compound & space group & system & theory & result \\
\hline
AgGaTeS & Pna21 & temperature: 900, bands: hse06, carriers: electrons, doping: 19 & perturbation theory (r2SCAN) & ε∞ used in AMSET 8.0 \\
K2 O7 Pd1 V2 & No. 15 & - & r2SCAN & crystallographic density Dx 3.47 g cm⁻³; energy relative to competing phases 30 meV atom⁻¹; cohesive energy of the solid 5.09 eV/atom \\
ordered Hg0.5Zn0.5O & No. 166 & - & HSE06 & theoretical electronic band gap 2.38 eV \\
O12 W6 Zn1 & No. 148 & - & r2SCAN & volume per atom 12.0 Å³ per atom \\